Computed values

| crystal | symmetry | system | theory | result |
|---|---|---|---|---|
| tetragonal YSi₂ | - | species: N2 O2 | DFT (r2SCAN) | energy liberated on incorporation of N₂ 4.52 eV per molecule; relative mass taken up as N₂ in the first step 35.4 %; energy liberated on incorporation of O₂ 10.35 eV per molecule; relative mass taken up as O₂ in the first step 11.0 % |
| Ba₂Pd₉Sb₃ | No. 15 | species: N2 O2 | DFT (r2SCAN) | energy liberated on incorporation of N₂ 0.04 eV per molecule; relative mass taken up as N₂ in the first step 3.5 %; energy liberated on incorporation of O₂ 7.05 eV per molecule; relative mass taken up as O₂ in the first step 2.0 % |
| NdCo₂Ga₃ | No. 63 | species: N2 | DFT (r2SCAN) | energy liberated on incorporation of N₂ 2.98 eV per molecule; relative mass taken up as N₂ in the first step 1.5 % |
| Sr₈Al₇ | No. 198 | species: N2 | DFT (r2SCAN) | energy liberated on incorporation of N₂ 5.47 eV per molecule; relative mass taken up as N₂ in the first step 11 % |
| La₂NiGa | No. 11 | species: N2 O2 | DFT (r2SCAN) | energy liberated on incorporation of N₂ 6.26 eV per molecule; relative mass taken up as N₂ in the first step 1.1 %; energy liberated on incorporation of O₂ 12.13 eV per molecule; relative mass taken up as O₂ in the first step 5.9 % |